Crystal	System	Method	Remark	d(Mo_ads–H_surf), shortest [Å]	Vertical distance of the precursor's Mo above the undisturbed layer's highest heavy atom [Å]	Adsorbate net charge from Bader analysis [e]
model SiOCH: methylated a-SiO₂, 2.8 Si-CH₃ nm⁻², 1.4 OH nm⁻²	MoO2Cl2 adsorbed on a full inhibitor layer of acetylacetone (enol) (bound by Hacac + OH* → C5H7O2* + H2O; 0.7 per nm²), in-plane cell area 1.45 nm²	r²SCAN+rVV10	one patch of a glass that a learned potential made; the slab may have a lower form	3.11	-0.2	0.00